Computed values

Within PBEsol, tetragonal TiPbO3 (remark: doubtful) is found to have a c lattice constant of 4.261 Å. Experimentally, TiPbO3 (P4mm) has a = 3.9, c = 4.14 Å (tetragonal perovskite (E2_1)).